Ca5Pb3 (P6_3/mcm), (10-11) facet, 10.4 Å thick layer by HSE06 hybrid DFT => electron affinity 2.76 eV
Mg3SSe2 (Immm), (100) facet, 7.6 Å thick layer by HSEsol => electron affinity 3.41 eV